Calculated properties

polar orthorhombic (Pca21) Hf$_{0.5}$Zr$_{0.5}$O$_{2}$ with Ga on 6.25% of the cation sites and compensating vacancies on 1.56% of the O sites, (111) film at +2% biaxial strain, one quasi-random Hf15Zr15Ga2O63 cell, uniform polarization reversal with oxygen crossing the cation planes, through Pbcm / r²SCAN+rVV10 / mean anion–cation relative displacement 0.801 Å / path-averaged dynamical charge of the anion -2.02 e
polar orthorhombic (Pca21) Hf$_{0.5}$Zr$_{0.5}$O$_{2}$ with Be on 3.12% of the cation sites and compensating vacancies on 1.56% of the O sites, stress-free, one quasi-random Zr16Hf15BeO63 cell, uniform polarization reversal with the polar and spacer layers swapping roles / r²SCAN+rVV10 / mean anion–cation relative displacement 0.502 Å / path-averaged dynamical charge of the anion -2.01 e